{"compound": "Zn3S2Se", "space_group": "Cm, #8", "system": "antimony at the sulfur position (Sb_S) (site 1 of 4), x_Sb = 8.33%", "method": "vdW-DF-C09", "total magnetization of the cell [Bohr magnetons]": 0.974, "maximum atom-resolved spin moment [Bohr magnetons]": 0.425}
{"compound": "In3PAsSb (100) surface", "space_group": "Imm2, #44", "system": "6.6 Å thin film", "method": "PBE", "electron affinity [eV]": 4.41}
{"compound": "Sn4Cu3Au", "space_group": "C2/m, #12", "system": "lithium at the gold position (Li_Au), sublattice concentration 1/4", "method": "LDA", "remark": "doubtful: it includes the strain energy of another functional's geometry", "substitutional energy [eV]": 0.05}
{"compound": "MoTiN2", "space_group": "P3m1, #156", "system": "indium at the molybdenum position (In_Mo) (site 2 of 2), sublattice concentration 1/8", "method": "r²SCAN", "substitutional energy [eV]": 3.35}
{"compound": "Al2GaIn2Sb5", "space_group": "Imm2, #44", "method": "PBEsol", "E_f [eV/atom]": -0.10}
{"compound": "Sn2TaGeO8", "space_group": "I-42m, #121", "method": "MACE-MPA-0 (machine-learned potential)", "highest Γ-point phonon frequency of the simulation cell [cm^-1]": 660.2}
{"compound": "TiN", "method": "PBE", "N(E) within ~0.2 eV of EF [states/eV per atom]": 0.426, "avg. Fermi velocity vF [10⁵ m/s]": 7.005}
{"compound": "InTe", "space_group": "R3m, #160", "system": "2D sheet, 2-layer-thick film", "method": "LDA", "average electron effective mass [m₀]": 0.11}
{"compound": "Si2CGe (11-20) surface", "space_group": "R3m, #160", "system": "8.8 Å thin film", "method": "PBE", "calculated energy band gap [eV]": 0.00}
{"compound": "VWO4", "space_group": "P-6m2, #187", "system": "fluorine at the oxygen position (F_O) (next to 3 V), sublattice concentration 1/16", "method": "PBE+D3(BJ)", "remark": "doubtful", "lattice parameter c [Å]": 9.827}
{"compound": "α-Sr3P2O8", "space_group": "R-3m, #166", "system": "neutral strontium-site vacancy (V_Sr) (6-fold site), 52-atom host supercell", "method": "PBE", "average outward displacement of the defect's nearest neighbors [Å]": 0.077, "max. displacement of host atoms [Å]": 0.111}
{"compound": "silver subfluoride (Ag2F)", "space_group": "P-3m1, #164", "system": "(11-20)-oriented surface, 4.4 Å thin film", "method": "PBEsol", "surface energy [J/m2]": 0.86}
{"compound": "L12 Pd3Ti (111) surface", "space_group": "Pm-3m, #221", "system": "6.7 Å thin film", "method": "MEAM (force field)", "surface energy [J/m2]": 2.03}
{"compound": "galena (PbS)", "system": "(110)-oriented surface, 12.5 Å thin film", "method": "HSE06@PBE", "calculated energy band gap [eV]": 1.56, "expt.": "bulk PbS (Fm-3m): band gap = 0.4 eV (298 K)"}
{"compound": "AlIn5N4AsP", "space_group": "Cm, #8", "method": "SCAN", "remark": "doubtful: it includes the strain energy of another functional's geometry", "ΔE_mix vs. Cm In5AlN4P2 and Cm In5AlN4As2 [meV per atom]": -0.585}
{"compound": "Ge3C (11-20) surface", "space_group": "P-6m2, #187", "system": "3.6 Å thin film", "method": "LDA", "remark": "doubtful: it includes the strain energy of another functional's geometry", "surface energy [J/m2]": 0.43}
{"compound": "Al2NP", "space_group": "P3m1, #156", "method": "PBE", "remark": "doubtful", "elastic stiffness constant C44 [GPa]": 51.88, "Poisson's ratio (Voigt–Reuss–Hill average)": 0.285, "Vickers hardness (empirical model) [GPa]": 8.416, "longitudinal sound velocity vl (polycrystalline) [km/s]": 8.303, "vt (polycrystal) [km/s]": 4.551, "θD^el [K]": 609.0}
{"compound": "Mg4I5Br3", "space_group": "Cm", "method": "HSE06@PBE", "calculated lowest direct bandgap [eV]": 4.629}
{"compound": "FeMnIn2O6", "space_group": "P-6m2, #187", "system": "chlorine at the oxygen position (Cl_O) (next to 1 Fe and 3 In), x_Cl = 4.17%", "method": "PBE", "remark": "not the ground state; doubtful", "N(E) within ~0.4 eV of EF [states/eV per atom]": 0.214, "spin polarisation in the vicinity of the Fermi level [%]": -54.70}
{"compound": "L21 AlAu2Mn (110) surface", "system": "4.4 Å thin film", "method": "PBEsol", "net magnetization [μB/atom]": 1.10}
{"compound": "ordered W0.5Mo0.5C (11-20) surface", "space_group": "P-6m2, #187", "system": "5.8 Å thin film", "method": "r²SCAN", "surface energy [J/m2]": 3.74}
{"compound": "Ni3Pt3CoMn", "space_group": "P4mm, #99", "system": "iron at the platinum position (Fe_Pt) (next to 4 Co, 4 Ni and 4 Pt), x_Fe = 16.7%", "method": "AM05", "N(E) within ~0.4 eV of EF [states/eV per atom]": 1.102, "spin polarisation in the vicinity of the Fermi level [%]": -37.15, "total magnetization of the cell [Bohr magnetons]": 18.58, "maximum atom-resolved spin moment [Bohr magnetons]": 3.255}
{"compound": "SnPbS2", "space_group": "R-3m, #166", "system": "neutral tin-site vacancy (V_Sn), 28-atom host supercell, chemical potentials taken from the elemental phases", "method": "PET-MAD-S 1.6 (machine-learned potential)", "ΔEf [eV]": 0.55}
{"compound": "ordered Ga0.5Al0.5N (110) surface", "space_group": "P4/mmm, #123", "system": "6.2 Å thin film", "method": "PBE", "remark": "doubtful: it includes the strain energy of another functional's geometry", "surface energy [J/m2]": 0.92}